{"compound": "IrCaBr6", "space_group": "C2/m", "method": "r2SCAN+rVV10", "distance to the valence top of the other spin [eV]": 0.18}